{"compound": "polar orthorhombic (Pca21) Hf0.5Zr0.5O2 with Ge on 6.25% of the cation sites and Ce on 6.25% of the cation sites", "system": "stress-free, one quasi-random Hf14Zr14Ge2Ce2O64 cell, single domain, axis 1 the long one and 3 along the polarization as counted from fluorite", "method": "r2SCAN+rVV10", "remark": "not checked against measurements", "piezoelectric strain coefficient d33,f of a laterally clamped film, along c [pm/V]": -5.19}
{"compound": "polar Pca2₁ phase of HfO2 with 6.25 cat.% Sn", "system": "(001)-oriented film, ε = 0% (biaxial), one Hf30Sn2O64 special quasirandom structure, monodomain, x1 along the long cell axis, x3 along P referenced to fluorite", "method": "DFT (PBEsol)", "remark": "not checked against measurements", "piezoelectric strain coefficient d33,f of a clamped thin film, normal to the film plane [pm/V]": -4.03}
{"compound": "polar orthorhombic (Pca21) HfO2 with Ba on 6.25% of the cation sites and compensating vacancies on 3.12% of the O sites", "system": "(111) film at -2% biaxial strain, one quasi-random Hf30Ba2O62 cell, single domain, axis 1 the long one and 3 along the polarization as counted from fluorite", "method": "r2SCAN meta-GGA", "remark": "not checked against measurements", "piezoelectric strain coefficient d33,f of a clamped thin film, normal to the film plane [pm/V]": -12.66}
{"compound": "wurtzite ZnO doped with 8.33% Cd on the cation sites", "system": "(0001)-oriented film at +2% biaxial strain, single Zn44Cd4O48 special quasirandom structure, monodomain", "method": "DFT (PBEsol)", "remark": "the same calculation in r2SCAN+rVV10 missed its lab check; the gap is narrow, which makes responses unsure", "piezoelectric strain coefficient d33,f of a clamped thin film, normal to the film plane [pm/V]": 9.42}